DFT results

Within r2SCAN+rVV10, Sn(SO4)2 (tin(IV) sulfate) (space group C2/m, monoclinic) is found to have a VB1–VB2 splitting of 0.00 eV.